Simulation summary

formula; space group; functional; result; expt.
C2Hg3MoNb3Pd; P-3m1, #164; DFT-r2SCAN; "density ρ 11.44 g cm⁻³; energy relative to the most stable decomposition products 136 meV/atom; crystal binding energy relative to isolated atoms 4.82 eV/atom; electronic density of states at the Fermi level N(EF) 0.47 per eV per atom"; -
aluminum selenide (Al2Se3); Cc, #9; DFT-r2SCAN; "density ρ 3.81 g cm⁻³; energy relative to the most stable decomposition products -44 meV/atom; crystal binding energy relative to isolated atoms 3.96 eV/atom"; "density = 3.91 g/cm³ (monoclinic); Al2Se3 (phase not stated): cohesive energy = 3.93 eV per atom (heats of formation)"
Ca2MgZnAs2Se; R3m; DFT-r2SCAN; "density ρ 4.08 g cm⁻³; energy relative to the most stable decomposition products 0 meV/atom; crystal binding energy relative to isolated atoms 3.59 eV/atom"; -
CaO4V2; Fddd, #70; r2SCAN+U; "density ρ 4.07 g cm⁻³; energy relative to the most stable decomposition products 77 meV/atom"; -
KPaO3; Pm-3m; DFT-r2SCAN; "density ρ 6.39 g cm⁻³; energy relative to the most stable decomposition products -63 meV/atom; crystal binding energy relative to isolated atoms 6.52 eV/atom"; -
Ti2CuAu; P4/nmm; DFT-r2SCAN; "density ρ 9.52 g cm⁻³; energy relative to the most stable decomposition products 37 meV/atom; crystal binding energy relative to isolated atoms 4.46 eV/atom; electronic density of states at the Fermi level N(EF) 0.52 per eV per atom"; -
O2PbY2; I4/mmm, #139; DFT-r2SCAN; "density ρ 6.71 g cm⁻³; energy relative to the most stable decomposition products -27 meV/atom; crystal binding energy relative to isolated atoms 6.15 eV/atom; electronic density of states at the Fermi level N(EF) 0.24 per eV per atom"; -
Ir3P3Pt5; Pmmm, #47; DFT-r2SCAN; "density ρ 16.71 g cm⁻³; energy relative to the most stable decomposition products 33 meV/atom; crystal binding energy relative to isolated atoms 5.83 eV/atom; electronic density of states at the Fermi level N(EF) 0.35 per eV per atom"; -
La15O16S8Se4Tc; Pm, #6; DFT-r2SCAN; "density ρ 5.57 g cm⁻³; energy relative to the most stable decomposition products 78 meV/atom; crystal binding energy relative to isolated atoms 6.25 eV/atom"; -
AsB7O12; P31, #144; DFT-r2SCAN; "density ρ 2.81 g cm⁻³; energy relative to the most stable decomposition products 11 meV/atom; crystal binding energy relative to isolated atoms 6.39 eV/atom"; -
KSb2Te2ThY2; P63/mmc, #194; r2SCAN+rVV10; "density ρ 5.99 g cm⁻³; energy relative to the most stable decomposition products 18 meV/atom; crystal binding energy relative to isolated atoms 4.76 eV/atom; electronic density of states at the Fermi level N(EF) 0.23 per eV per atom"; -
nickel tellurite (NiTeO3); Pbca, #61; r2SCAN+U; "density ρ 5.54 g cm⁻³; energy relative to the most stable decomposition products 55 meV/atom"; -
MgN2Sr2; I4/m, #87; r2SCAN+rVV10; "density ρ 3.85 g cm⁻³; energy relative to the most stable decomposition products 96 meV/atom; crystal binding energy relative to isolated atoms 3.79 eV/atom"; -
Hf3ZrC4; Pm-3m; DFT-r2SCAN; "density ρ 11.08 g cm⁻³; energy relative to the most stable decomposition products 4 meV/atom; crystal binding energy relative to isolated atoms 7.97 eV/atom; electronic density of states at the Fermi level N(EF) 0.12 per eV per atom"; -
BiIn2S4; Imma; r2SCAN+rVV10; "density ρ 5.25 g cm⁻³; energy relative to the most stable decomposition products 119 meV/atom; crystal binding energy relative to isolated atoms 3.40 eV/atom; electronic density of states at the Fermi level N(EF) 0.25 per eV per atom"; -
CuNb3O8; P21/c, #14; DFT-r2SCAN; "density ρ 5.63 g cm⁻³; energy relative to the most stable decomposition products 18 meV/atom; crystal binding energy relative to isolated atoms 6.40 eV/atom"; -
B12Hf3Hg3NSc5; P3m1, #156; DFT-r2SCAN; "density ρ 8.64 g cm⁻³; energy relative to the most stable decomposition products 39 meV/atom; crystal binding energy relative to isolated atoms 5.93 eV/atom; electronic density of states at the Fermi level N(EF) 0.23 per eV per atom"; -
KLa2RbS4; Pnma, #62; r2SCAN+rVV10; "density ρ 3.72 g cm⁻³; energy relative to the most stable decomposition products 10 meV/atom; crystal binding energy relative to isolated atoms 5.00 eV/atom"; -
FeCo8; I4/mmm; DFT-r2SCAN; "density ρ 8.88 g cm⁻³; energy relative to the most stable decomposition products 44 meV/atom; crystal binding energy relative to isolated atoms 4.73 eV/atom; electronic density of states at the Fermi level N(EF) 0.72 per eV per atom"; -
AgGe4Lu7O20; P-1, #2; DFT-r2SCAN; "density ρ 7.54 g cm⁻³; energy relative to the most stable decomposition products 59 meV/atom; crystal binding energy relative to isolated atoms 6.10 eV/atom"; -
Cu4Li6MgS20Si5Zn4; I-4, #82; DFT-r2SCAN; "density ρ 3.02 g cm⁻³; energy relative to the most stable decomposition products 15 meV/atom; crystal binding energy relative to isolated atoms 3.87 eV/atom"; -
C4NbTaTi2; I-4m2, #119; DFT-PBEsol; "density ρ 8.29 g cm⁻³; energy relative to the most stable decomposition products -1 meV/atom; electronic density of states at the Fermi level N(EF) 0.27 per eV per atom"; -
Ag18AuHg3In6; P63/m; DFT-r2SCAN; "density ρ 10.84 g cm⁻³; energy relative to the most stable decomposition products 30 meV/atom; crystal binding energy relative to isolated atoms 2.57 eV/atom; electronic density of states at the Fermi level N(EF) 0.30 per eV per atom"; -
Mo3Sn; P4/nmm, #129; DFT-r2SCAN; "density ρ 9.33 g cm⁻³; crystal binding energy relative to isolated atoms 4.89 eV/atom; electronic density of states at the Fermi level N(EF) 0.708 per eV per atom"; -